Q: What does r2SCAN give for a Ca-on-Si substitution in 4H-SiC (site 2a, first coordination shell 4 × C, average site–C distance 1.88 Å)?
A: The dNN(Ca–C) at q = +1 is 2.25 angstrom, the Δr(Ca) from the lattice site, q = +1 is 0.11 angstrom, the dNN(Ca–C) at q = 0 is 2.23 angstrom, the Δr(Ca) from the lattice site, q = 0 is 0.20 angstrom, the dNN(Ca–C) at q = -1 is 2.23 angstrom and the Δr(Ca) from the lattice site, q = -1 is 0.17 angstrom.